DFT results

At the B3LYP-D4/C-PCM level, the intermediate in the aqueous cleavage of the Si-O bond of Si(OSiH3)2(CH3)-OSiH3 (a cluster model of a low-k organosilicate) by NH2O⁻ (3 further explicit waters, etchant at 1 mol/L, associative path; at this point: adduct) shows a Si-O distance (bond to the leaving group) of 1.689 Å.